Calculated properties

wurtzite GaN, Cd–As defect pair (Cd_Ga–As_N), charge 0, spin 1/2, about Cs symmetry, nucleus: Ga with 4 N at 1.91 to 1.97 Å, 3.31 Å from the atom with the most spin; r²SCAN on HSE06 geometries; C_Q(⁶⁹Ga) -10.3 MHz; Voronoi atomic spin population ρ -0.001 electrons